Crystal  System  Functional  Remark  Result
a free-standing (111) film of 5 cation layers cut from cubic (fluorite, Fm-3m) CeO2  with 2 × (O added as a peroxide) on each face per 51 Å² cell  r2SCAN+rVV10  not checked against measurements  change from the bulk in the spacing between cation layers 1 and 2 (counted from the surface, mean of both faces) 0.0 %; change from the bulk in the spacing between cation layers 2 and 3 (counted from the surface, mean of both faces) 0.1 %
isolated slab with 8 metal-atom layers built from bulk P42/nmc HfO2 in the (112) orientation  planes indexed using lattice constants 3.6, 3.6, 5.2 Å, after adsorption of 1 NH3 on each face of the 36 Å² cell  r2SCAN+rVV10  not checked against measurements; it may have no barrier to the lower form; sensitive to the arrangement of H; only metastable  change from the bulk in the spacing between cation layers 1 and 2 (counted from the face with the higher vacuum level) -9.5 %; change from the bulk in the spacing between cation layers 2 and 3 (counted from the face with the higher vacuum level) 4.5 %; change from the bulk in the spacing between cation layers 3 and 4 (counted from the face with the higher vacuum level) -0.4 %; change from the bulk in the spacing between cation layers 4 and 5 (counted from the face with the higher vacuum level) 0.9 %; change from the bulk in the spacing between cation layers 5 and 6 (counted from the face with the higher vacuum level) 0.0 %; change from the bulk in the spacing between cation layers 6 and 7 (counted from the face with the higher vacuum level) 4.9 %
vacuum-separated Hf0.5Zr0.5O2 (111) slab containing 5 cation planes and constructed from the nonpolar orthorhombic structure (space group Pbcn)  indexed with a = 4.9 Å, b = 5.7 Å, c = 5.2 Å, Hf and Zr on alternating planes, each surface with 2 × (2 F in place of one O) per 48 Å²  r2SCAN+rVV10  not checked against measurements  change from the bulk in the spacing between cation layers 1 and 2 (counted from the face with the higher vacuum level) 0.7 %; change from the bulk in the spacing between cation layers 2 and 3 (counted from the face with the higher vacuum level) 0.2 %; change from the bulk in the spacing between cation layers 3 and 4 (counted from the face with the higher vacuum level) 0.2 %; change from the bulk in the spacing between cation layers 4 and 5 (counted from the face with the higher vacuum level) 0.6 %
8-cation-layer free-standing (100) slab of NaCl-type ZnO (Fm-3m)  2 adsorbed H2O per face in a 2×2 cell (36 Å²)  r2SCAN+rVV10  not checked against measurements  change from the bulk in the spacing between cation layers 1 and 2 (counted from the surface, mean of both faces) -0.1 %; change from the bulk in the spacing between cation layers 2 and 3 (counted from the surface, mean of both faces) 0.2 %; change from the bulk in the spacing between cation layers 3 and 4 (counted from the surface, mean of both faces) -0.2 %; change from the bulk in the spacing between cation layers 4 and 5 (counted from the surface, mean of both faces) -0.1 %